Simulation summary

According to SCC-DFTB (tight binding), the (001) facet of Ag [Fm-3m] (8.3 Å film) has a surface energy σ of 1.19 J/m^2. In experiments on Ag (Fm-3m), the mean surface energy is 1.14 J/m² (crystal-vapour).